First-principles data

bare Cu(111), reaction [C6H6N]* + Ru(EtCp)(NC4H4) → EtCp* + [C6H6N]Ru(NC4H4) (Ru(EtCp)(NC4H4) = (ethylcyclopentadienyl)(pyrrolyl)ruthenium) at a full inhibitor layer of aniline (bound by aniline → C6H6N* + ½ H2; 5.4 per nm²), 1.48 nm² cell, gas at 10 Pa by transition-state theory on r2SCAN+rVV10 (remark: not checked against measurements; a higher saddle may lie on the way; a surface atom is drawn up, over an unknown barrier; no saddle was found; the products lie above the transition state; with estimated vibrations) → decadic logarithm of the reaction probability per incident molecule at 250 °C -46.8
Ru(0001), with a quarter layer of O in hcp hollows (2×2), reaction Hf(NMe2)4 → C8H23HfN4* + H* (by C-H scission, on the surface's metal atoms; Hf(NMe2)4 = tetrakis(dimethylamido)hafnium) at a full inhibitor layer of aniline (bound by aniline → C6H6N* + ½ H2; 4.0 per nm²), less one molecule per cell,, 1.76 nm² cell, gas at 10 Pa by transition-state theory on optB88-vdW//r2SCAN+rVV10 (remark: not checked against measurements; with estimated vibrations) → Ea(from adsorbed state, 250 °C) in the Arrhenius rate law 0.95 eV, log10(k/s⁻¹) from the adsorbed state at 250 °C 0.6, log10 of the backward rate constant (s⁻¹) at 250 °C 12.9, decadic logarithm of the reaction probability per incident molecule at 250 °C -7.1